With DFT-PBEsol, we obtain for the band of the Si-O stretch of OH bonded to Hf and Si (one mode per cell) at the reacting site after the step O-Hf(OMe)3* + H2O → O-Hf(OH)(OMe)2* + MeOH (earlier: Hf(OMe)4 monomer binds at O-H and loses OMe as MeOH) on SiO2(101) (α-cristobalite, 4.9 single silanols/nm²) (simulation cell of 1.6 nm²) (remark: not checked against measurements; the product may have lower forms; rough, from few k-points) an infrared band strength per cell, summed over the two in-plane axes of 150 km/mol.